{"formula": "(101)-oriented α-cristobalite SiO₂ with surface concentrations of 2.4 × 10¹⁴ OSi(CH3)3/cm² and 2.4 × 10¹⁴ OH/cm²", "case": "C atom (in C5H8O2; bonded to 3 H and C; one of 2 alike) of reacted acetylacetone (enol) (turned into C6H11O2 (with CH3 from the slab, on Si)), surface coverage 0.61 nm⁻²", "xc": "r²SCAN ΔSCF on r²SCAN+rVV10 geometries", "remark": "not checked against measurements; one of several forms of this termination; other products may be lower", "ΔBE(C 1s) vs. C bonded to 3 H and C in Hacac(g) (heavy neighbor at 1.50 Å) [eV]": -1.49, "initial-state part of the C 1s shift (relative to C bonded to 3 H and C in gaseous Hacac, 1.50 Å from its heavy neighbour) [eV]": -0.57, "final-state (screening) part of the C 1s shift (relative to C bonded to 3 H and C in gaseous Hacac, 1.50 Å from its heavy neighbour) [eV]": -0.92}
{"formula": "pristine ruthenium (0001) substrate", "case": "C atom (bonded to 3 H and N; one of 2 alike) of intact adsorbed SiMe3(NMe2), surface coverage 0.99 nm⁻²", "xc": "r²SCAN ΔSCF on r²SCAN+rVV10 geometries", "remark": "not checked against measurements", "C 1s BE shift from C attached to 3 H and one N in TMSDMA vapor, after addition of the adsorbate-free substrate's work function [eV]": -0.57, "C 1s BE shift (initial-state only, adsorbate-free surface WF added, vs. C bound to 3 H and N in TMSDMA gas) [eV]": 2.08, "C 1s binding energy shift due to final-state screening (reference: carbon attached to 3 H and one N in an isolated SiMe3(NMe2) molecule, after addition of the work function of the surface without adsorbate) [eV]": -2.65}